Bi₂AlTe₂BrCl₄ (C2/c, #15) by r2SCAN+rVV10 => average QTAIM atomic volume of Bi 26.4 Å3, average QTAIM atomic volume of Al 4.5 Å3, average QTAIM atomic volume of Te 38.6 Å3, average QTAIM atomic volume of Br 31.9 Å3, average QTAIM atomic volume of Cl 32.9 Å3
Hg₃USe₂F₆ (C2/m, #12) by r2SCAN+rVV10 => energy above the hull (EAH) 39 meV/atom, atomization energy per atom 3.76 eV atom⁻¹, crystallographic density D_x 7.57 g cm⁻³, energy of formation including the spin-orbit interaction -2.190 eV atom⁻¹
Sm2SiO4Se (Pbcm) by DFT (r2SCAN) => stiffness coefficient c44 59.5 GPa, stiffness coefficient c55 52.5 GPa, stiffness coefficient c66 61.5 GPa
LaAuGa (C2/m, #12) by DFT (r2SCAN) => 400–700 nm absorption cross section per volume of a sphere in water in the small-particle limit 22 μm²/μm³, 700–1350 nm absorption cross section per volume of a sphere in water in the small-particle limit 5.7 μm²/μm³